Compound  Symmetry  Case  Functional  Remark  Result
vapor-phase WCl5(NiPr2) splitting into neutral WCl5 and NiPr2 fragments  -  -  PBE0-D3(BJ)//ωB97X-D3(BJ)  not checked against measurements  bond dissociation energy at 0 K 1.83 eV
a single Co adatom on Cu(111) with Pb in a quarter of its top layer  -  -  transition-state theory on PBEsol with r2SCAN+rVV10's prefactor  not checked against measurements; the added element's arrangement is assumed  rate per path of hopping in the easiest direction (25 °C) 74 s⁻¹; rate per path of hopping in the easiest direction (100 °C) 10000 s⁻¹; rate per path of hopping in the easiest direction (250 °C) 2.7e+06 s⁻¹; rate per path of hopping in the easiest direction (400 °C) 5.9e+07 s⁻¹
C  Fd-3m  interstitial Mg, charge -2, no free-carrier scattering, 1e20 defects/cm³  HSE06 (partly with r2SCAN force constants) + T-matrix and Boltzmann transport  the same calculation in r2SCAN missed its lab check on dopants that give free carriers; from a small supercell, whose images affect the defect strongly  mean phonon-defect scattering rate from the force-constant change alone (4 THz) 1.4 ns⁻¹; mean phonon-defect scattering rate from the force-constant change alone (6 THz) 8.8 ns⁻¹; mean phonon-defect scattering rate from the force-constant change alone (8 THz) 37 ns⁻¹; mean phonon-defect scattering rate from the force-constant change alone (12 THz) 240 ns⁻¹; mean phonon-defect scattering rate from the force-constant change alone (16 THz) 280 ns⁻¹; mean phonon-defect scattering rate from the force-constant change alone (24 THz) 210 ns⁻¹
a-HfO2 (6.7 F/nm²)  -  C atom (bonded to 3 H and C) of intact adsorbed acetic acid, at a coverage of 0.84/nm²  HSE06 ΔSCF on r2SCAN+rVV10 geometries  not checked against measurements; one small patch, and a learned potential made the glass; the surface is metastable, as it has a lower form; at best metastable, as a reacted form is lower; a bond of the surface opens  core-level C 1s binding-energy shift (relative to C bonded to 3 H and C in gaseous AcOH) 0.04 eV